First-principles data

According to r2SCAN+rVV10, Cr2CoCuTe6 in P-4m2 (remark: the magnetic order is undecided) has a largest atomic moment of 3.05 μB, a magnetisation of 0.26 T, a size of the spin polarisation at Fermi level of 14 % and a lead of parallel spins over the best other order of 0.0 meV per magnetic atom.

At the r²SCAN level, the (201) facet of NbSnO3F in Cc shows a surface energy of 0.54 J/m².